compound, space group, measured, functional, remark, result
yttrium gallium tin oxide Y3Ga5SnO14, #150, -, HSE06, -, electronic dielectric constant 3.56; refractive index n 1.89; refractive index anisotropy (Δn) 0.043; reflectivity below the band gap 0.094; electronic contribution to the polarizability 31.0 Å³ per formula unit
GaSiAsSe, P3m1, -, r2SCAN and r2SCAN+rVV10, -, electronic dielectric constant 8.16; ionic dielectric constant 1.34; refractive index n 2.86; refractive index anisotropy (Δn) 0.489; reflectivity below the band gap 0.232; electronic contribution to the polarizability 16.0 Å³ per formula unit
scandium tin fluoride ScSnF5, #15, -, HSE06, -, electronic dielectric constant 2.56; refractive index n 1.60; refractive index anisotropy (Δn) 0.076; reflectivity below the band gap 0.053; electronic contribution to the polarizability 9.19 Å³ per formula unit
Sb2Se3, #14, "Sb2Se3 (Pnma): refractive index 5.132 (at 633 nm, crystalline state, ellipsometry); Sb2Se3 (Sb2S3 type, Pnma): electronic permittivity 13.7 (single crystal, in the basal plane, 300 K, infrared reflectivity)", r2SCAN and r2SCAN+rVV10, -, electronic dielectric constant 10.8; ionic dielectric constant 8.66; refractive index n 3.28; refractive index anisotropy (Δn) 0.690; reflectivity below the band gap 0.284; electronic contribution to the polarizability 26.2 Å³ per formula unit
wolframite-type GaTaO4, P2/c, -, HSE06, -, electronic dielectric constant 4.36; refractive index n 2.09; refractive index anisotropy (Δn) 0.098; reflectivity below the band gap 0.124; electronic contribution to the polarizability 8.02 Å³ per formula unit
Al2SnB2O6F2, #141, -, HSE06, -, electronic dielectric constant 2.41; refractive index n 1.55; refractive index anisotropy (Δn) 0.016; reflectivity below the band gap 0.047; electronic contribution to the polarizability 13.8 Å³ per formula unit
indium telluride In2Te3, #44, -, r2SCAN and r2SCAN+rVV10, -, electronic dielectric constant 9.20; ionic dielectric constant 3.59; refractive index n 3.03; refractive index anisotropy (Δn) 0.009; reflectivity below the band gap 0.254; electronic contribution to the polarizability 31.5 Å³ per formula unit
SiTe, #8, -, HSE06, -, electronic dielectric constant 8.89; refractive index n 2.98; refractive index anisotropy (Δn) 0.528; reflectivity below the band gap 0.248; electronic contribution to the polarizability 10.6 Å³ per formula unit
LiCs2PO4, #36, -, r2SCAN, -, electronic dielectric constant 2.65; ionic dielectric constant 4.76; refractive index n 1.63; refractive index anisotropy (Δn) 0.017; reflectivity below the band gap 0.057; electronic contribution to the polarizability 12.0 Å³ per formula unit
Dy3Se4O12F, #186, -, HSE06, -, electronic dielectric constant 2.94; refractive index n 1.71; refractive index anisotropy (Δn) 0.018; reflectivity below the band gap 0.069; electronic contribution to the polarizability 29.5 Å³ per formula unit
barium niobium fluoride Ba3NbF10, #63, -, r2SCAN and HSE06, -, electronic dielectric constant 2.43; ionic dielectric constant 7.14; refractive index n 1.56; refractive index anisotropy (Δn) 0.024; reflectivity below the band gap 0.048; electronic contribution to the polarizability 16.9 Å³ per formula unit
strontium tungsten oxide Sr3WO6, #9, -, r2SCAN, has imaginary modes, electronic dielectric constant 3.95; refractive index n 1.99; refractive index anisotropy (Δn) 0.015; reflectivity below the band gap 0.109; electronic contribution to the polarizability 17.0 Å³ per formula unit; highest polar LO phonon frequency 837 1/cm
α-VO(SO4), P4/n, "VO(SO4) (phase not stated): refractive index 1.778 (at 589 nm, middle principal value)", r2SCAN+U+rVV10 and HSE06, -, electronic dielectric constant 3.25; ionic dielectric constant 3.68; refractive index n 1.80; refractive index anisotropy (Δn) 0.049; reflectivity below the band gap 0.082; electronic contribution to the polarizability 7.86 Å³ per formula unit
K3Na4Si3BF22, #44, -, HSE06, -, electronic dielectric constant 1.79; refractive index n 1.34; refractive index anisotropy (Δn) 0.003; reflectivity below the band gap 0.021; electronic contribution to the polarizability 21.3 Å³ per formula unit
sarcopside-type Co3P2O8, #14, -, r2SCAN+U and HSE06, -, electronic dielectric constant 3.08; ionic dielectric constant 4.00; refractive index n 1.75; refractive index anisotropy (Δn) 0.086; reflectivity below the band gap 0.075; electronic contribution to the polarizability 14.2 Å³ per formula unit
CrYSeO6, #163, -, r2SCAN+U and HSE06, -, electronic dielectric constant 3.93; ionic dielectric constant 9.19; refractive index n 1.98; refractive index anisotropy (Δn) 0.168; reflectivity below the band gap 0.109; electronic contribution to the polarizability 12.2 Å³ per formula unit